DFT results

HSE06 gives Pb2HfGeN4 (space group Cm) a computed electronic band gap of 2.59 eV.